Calculated properties

CsRb2RhO4 (space group I-4m2) (-3% uniaxial strain along [001]) was studied in HSE06 hybrid DFT, where its magnetic moment equals 0.25 μB/atom.